Simulation summary

compound, symmetry, functional, remark, ΔE_mix vs. Cmmm Nb3Pd and Cmmm Hf3Pd [meV per atom]
Hf5NbPd2, I4/mmm, r²SCAN, doubtful: the cell and its end members may not have kept one structure, -19.29